Task: estimate the PBE0 result for NaScTi2O6 (sodium scandium titanium oxide) in P21/m.
Answer: electronic permittivity 3.50, lowest optical vibration at Γ 111 cm⁻¹ and highest vibration at Γ, with the longitudinal shift 864 cm⁻¹

Q: What does strained cells' stresses (r2SCAN+rVV10) give for KNaGa2Bi2Sb6 in Pmn21 (temperature: 600, bands: hse06, carriers: electrons, doping: 19)?
A: The longitudinal modulus, as AMSET was given it is 49 GPa.

Q: What does r2SCAN+rVV10 give for VWReB6 (vanadium tungsten rhenium boride) in R-3m?
A: The magnetic moment is 0.00 μB/atom.

Task: estimate the AMSET without the carriers' screening of phonons (r2SCAN's bands fitted to HSE06's, with spin-orbit coupling) result for Ba3GaN3 (barium gallium nitride) in P21/c (temperature: 900, bands: hse06, carriers: electrons, doping: 19).
Answer: Seebeck coefficient with 10¹⁹ electrons per cm³ at 900 K by AMSET -504 μV/K, peak power factor with electrons at 900 K by AMSET 3.4 μW/(cm K²), peak power factor with electrons at 900 K by AMSET along the best axis 3.7 μW/(cm K²) and ratio of the best axis's peak power factor with electrons at 900 K by AMSET to the worst axis's at that doping 1.2

Task: estimate the r²SCAN result for cubic pyrochlore bismuth pyrotitanate.
Answer: bulk modulus 190 GPa

Task: estimate the G₀W₀@r2SCAN result for KBa3Ti2Nb2O12 in P-4m2.
Answer: narrowing of the bands at the Fermi level by G0W0 from r2SCAN 3 %, occupied bandwidth by G0W0 from r2SCAN 0.34 eV and quasiparticle weight Z at the Fermi level by G0W0 from r2SCAN 0.59

Q: What does r²SCAN give for the (10-10) surface plane of KAgMo6S6 (potassium silver molybdenum sulfide) in P-6?
A: The surface energy is 0.19 J/m2.

Q: What does r2SCAN+U give for Ni7GeO12 in R3?
A: The bulk modulus is 214 GPa.

Task: estimate the r²SCAN result for the (100) surface plane of AlTa7N8 (aluminum tantalum nitride) in Fm-3m.
Answer: surface energy 1.22 J/m2

Q: What does r²SCAN give for Hf6BC5 in C2/m?
A: The volume is 12.7 Å³/atom.

Task: estimate the phonons alone in r2SCAN, at 300 K result for Sc2GeSe2 in P4/nmm (spin-orbit: if heavy).
Answer: phonon-limited resistivity at 300 K in r2SCAN, with any correction for spin-orbit coupling 21.67 μΩ cm and mean free path of electrons at 300 K in r2SCAN, with any correction for spin-orbit coupling 12.0 nm

Q: What does r2SCAN+rVV10 give for InGeS3 in P-31m?
A: The bulk modulus is 35 GPa.

Task: estimate the r²SCAN result for ordered Sn0.5Ge0.5Te in P21/m.
Answer: magnetic moment 0.00 μB/atom

Task: estimate the r2SCAN with the coupling to phonons result for Ti4SiC3 in R-3m.
Answer: Sommerfeld coefficient γ in r2SCAN 5.51 mJ/(mol K²)

Task: estimate the Boltzmann equation in PET-MAD, on a structure that the potential relaxed and DFT didn't result for OsBeSi (osmium beryllium silicide) in Fdd2 (temperature: 300).
Answer: mean lattice thermal conductivity at 300 K by the Boltzmann equation in a learned potential 19.76 W/(m K), lattice thermal conductivity in its best direction at 300 K by the Boltzmann equation in a learned potential 22.22 W/(m K), lattice thermal conductivity in its worst direction at 300 K by the Boltzmann equation in a learned potential 16.37 W/(m K), ratio of the best direction's lattice thermal conductivity to the worst's at 300 K by the Boltzmann equation in a learned potential 1.36, mean lattice thermal conductivity with one isotope of each element at 300 K by the Boltzmann equation in a learned potential 20.10 W/(m K) and mean width of the phonons, as a share of their frequency, at 300 K by the Boltzmann equation in a learned potential 0.90 %

Q: What does r²SCAN give for the (0001) surface plane of Tc2Os3C (technetium osmium carbide) in P63/mmc?
A: The surface energy is 2.68 J/m2.